r2SCAN+rVV10 gives ReRbF5 in P4/mmm, no. 123 a maximum on-site magnetic moment of 1.41 μB, a magnetization of 0.00 T and an energy advantage of parallel spin alignment over the best alternative arrangement of -78 meV per magnetic atom.